[DFT (r2SCAN)] Cs2KTeH in P4/mmm (remark: doubtful: it includes the strain energy of another functional's geometry): ΔH_mix relative to K3TeH (Pm-3m) and Cs3TeH (Pm-3m) = 34.99 meV per atom